DFT results

NiCl2(10-14), top Ni atom (originally bonded to 5 Cl) carrying 2 N2H4, 1.44 nm² cell by r2SCAN+rVV10 -> q_Bader(Ni) 1.14 e, net Bader charge of all ligands 0.35 e, displacement of the Ni atom toward the vacuum 0.37 angstrom, shortest surface bond of the Ni atom 2.38 angstrom, number of remaining Ni–surface bonds 4